Simulation summary

At the scalar-relativistic r2SCAN level, the isolated neutral K–Nb diatomic system (lowest-energy electronic state found) shows a highest occupied orbital energy (0.6 Å apart) of -4.66 eV, a highest occupied orbital energy (0.7 Å apart) of -4.60 eV, a highest occupied orbital energy (0.8 Å apart) of -4.48 eV, a highest occupied orbital energy (0.9 Å apart) of -4.92 eV, a highest occupied orbital energy (1 Å apart) of -4.24 eV and a highest occupied orbital energy (1.1 Å apart) of -3.93 eV.

At the ωB97M-V/SMD//B3LYP-D4 level, the second transition state in the aqueous cleavage of the Si-Ge bond of SiH(GeH3)2-GeH3 (a cluster model of SiGe) by HF (3 further explicit waters, etchant at 1 mol/L, associative path; at this point: Si-Ge breaks and H transfer) shows a Si-Ge Wiberg bond order (bond to the leaving group) of 0.15, an intrinsic atomic orbital charge on the central Si of 0.75 e and an intrinsic atomic orbital charge on the leaving Ge of -0.31 e.

According to ωB97X-D3(BJ), the complex formed by TaF5 and SiH3N(CH3)2 in the gas phase before they exchange ligands to produce Ta(N(CH3)2)F4 and SiH3F (multiplicity: singlet) has a Ta-F distance (bond that the reaction breaks) of 1.90 Å, a Ta-F Mayer bond order (bond that the reaction breaks) of 0.95, a Si-N distance (bond that the reaction breaks) of 1.80 Å, a Si-N Mayer bond order (bond that the reaction breaks) of 0.87, a Ta-N distance (bond that the reaction forms) of 2.33 Å and a Ta-N Mayer bond order (bond that the reaction forms) of 0.44.

According to HSE06-D3//r2SCAN+rVV10, AlMe2(OiPr) adsorbed on fluorinated wurtzite ZnO(10-10), with 11.9 F per nm² (not dissociated, surface concentration 0.75E14 cm-2) (remark: not checked against measurements; counts from the monomer, though the vapour can be largely dimers; the surface is metastable, as it has a lower form; at best metastable, as a reacted form is lower in r2SCAN+rVV10; a bond of the surface opens) has an adsorption energy (negative if bound) of -2.50 eV.

According to RPBE//rev-vdW-DF2, CHCHO* on Ru(0001) (remark: the same calculation in rev-vdW-DF2 missed its lab check) has a formation energy (against CH4(g), H2O(g) and H2(g)) of 2.82 eV.

At the r2SCAN+rVV10 level, the reaction Ru(EtCp)(dmpd) → Ru(EtCp)* + dmpd* (Ru(EtCp)(dmpd) = (2,4-dimethylpentadienyl)(ethylcyclopentadienyl)ruthenium) at a full inhibitor layer of trimethoxy(propyl)silane (bound by Si(nPr)(OMe)3 → SiC5H13O2* + CH3O*; 1.7 per nm²) on TiN (100), bare (in-plane cell area 1.78 nm²) (remark: not checked against measurements; a structure isn't fully relaxed; from a constrained structure, not a true saddle) shows a transition-state energy (relative to the separated reactants) of 4.53 eV and a shift of the transition-state energy by the inhibitor (inhibited less uninhibited surface, each at its best site) of 4.44 eV.

According to r²SCAN, an In atom (bonded to 5 O; 2.27 Å from the defect) at an O vacancy (charge +2; the missing O was bonded to 3 In and 1 Zn; nearest metals Zn at 1.7 Å, In at 2.2 Å, In at 2.3 Å, Ga at 3.1 Å and Ga at 3.3 Å) in a-InGaZnO4 (remark: not checked against measurements; a learned potential made the glass; includes a lasting rearrangement of the glass; without the cell's charged background, about 0.2 eV higher per unit of positive charge; with the core hole its sign may differ) has an initial-state In 1s binding-energy shift (relative to its element's mean in the defect-free film) of 0.28 eV and an initial-state In 1s binding-energy shift (relative to the same atom without the defect) of -0.14 eV.

According to r2SCAN+rVV10, the reaction [C4H7O2]* + MoO2Cl2 → Cl* + [C4H7O2]MoO2Cl at a full inhibitor layer of butanoic acid (bound by nPrCOOH + NH2* → C4H7O2* + NH3; 4.3 per nm²), less one molecule per cell, on amorphous Si3N4 with 4.3 NH2 and 4.3 NH per nm² (1.16 nm² cell) (remark: an unconfirmed saddle; one patch of a glass that a learned potential made; the slab has a lower form) has a reacting Mo-O distance at the transition state of 2.11 Å, a reacting Cl-Si distance at the transition state of 2.17 Å, a reacting Mo-Cl distance at the transition state of 2.91 Å and a reacting O-Si distance at the transition state of 2.28 Å.

At the HSE06 level, an O vacancy near the interface of monoclinic HfO2(001) on amorphous SiO2 (0.7 Å into monoclinic HfO2 from interface 1, site bonded to 2 Hf) (remark: one site in one model; this method missed its lab check) shows a transition level above valence band of amorphous SiO2 (+1/0) of 5.06 eV and a transition level below conduction band of amorphous SiO2 (+1/0) of 2.42 eV.

At the HSE06 level, CsCl-type LuPd (after r2SCAN structural relaxation) shows a mean Fermi velocity of 9.98 ×10⁵ m/s.

According to r2SCAN molecular dynamics, a struck Si lattice atom in SiGe (F-43m, No. 216) (144-atom simulation box at 0 K, individual trajectory at recoil energy 11.9 eV, 4 bonded Ge neighbours, impulse along [0.27 -0.77 1] at 48° to the direction towards one of them, Si atom 3.8 Å forward along the recoil axis and 1.0 Å off it) has a distance of the struck atom from its site (at 416.84 fs) of 4.54 Å.

According to PBEsol, the band of the bend of SiH bonded to three Si (2 modes per cell) at the reacting site after the step GeH4(g) → GeH3* + H* (at an adatom and the nearest rest atom (bare Si and bare Si)) on clean Si(111)-2×2 with adatoms (1.5 nm² per periodic cell) (remark: the product may have lower forms) has a harmonic wavenumber (intensity-weighted mean) of 592 cm-1.

At the scalar-relativistic r2SCAN level, the isolated neutral Zn–Pt diatomic system (for the lowest state found, signed by the polarity of the platinum end) shows a dipole moment (0.8 Å apart) of 1.24 D, a dipole moment (0.9 Å apart) of 1.32 D, a dipole moment (1 Å apart) of 1.32 D, a dipole moment (1.1 Å apart) of 1.27 D, a dipole moment (1.2 Å apart) of 0.98 D and a dipole moment (1.3 Å apart) of 0.41 D.

At the optB88-vdW//rev-vdW-DF2 level, atomic N adsorbed on Si-terminated RhSi(011) (MnP structure type, axes b < a < c) (slab cell with a surface area of 1.58 nm²) (remark: not checked against measurements; the surface itself rearranges; at best metastable in rev-vdW-DF2; may be far too high, as forms that rebuild the surface were set aside) shows a mean formation energy per adsorbate (12.6 per nm², against N2(g)) of 0.57 eV.

At the r2SCAN (VASP) level, Sc on In's site at the intrinsic stacking fault on (111) in InAs (F-43m) (charge 0) shows a Bader charge of Sc (on the site nearest the fault plane) of 1.7 e, a shortest Sc-As distance (on the site nearest the fault plane) of 2.639 Å, a displacement of Sc off its site (on the site nearest the fault plane) of 0.02 Å, a Bader charge of Sc (far from the fault) of 1.7 e, a shortest Sc-As distance (far from the fault) of 2.637 Å and a displacement of Sc off its site (far from the fault) of 0.00 Å.

At the HISS level, self-trapped holes (a peroxide at charge +2) in amorphous Ga2O3 (mean over sites at the top of the valence band) (remark: a learned potential made the glass; not checked against measurements, and a related check on crystals missed) shows a transition level below conduction band (+2/0) of 2.89 eV and a transition level above valence band (+2/0) of 1.70 eV.